First-principles data

[one-shot HSE06 on r2SCAN+rVV10 orbitals and geometries] freestanding (101)-oriented tetragonal HfO2 (P42/nmc) thin film with a thickness of 8 cation layers, indices in the a, b, c = 3.6, 3.6, 5.2 Å setting, adsorbate-free (remark: not checked against measurements): surface energy (mean of both faces) = 1.20 J/m², energy relative to the bulk monoclinic (P21/c) phase = 364.9 meV per cation, energy of the crystal that it was cut from relative to the bulk monoclinic (P21/c) phase = 155.5 meV per cation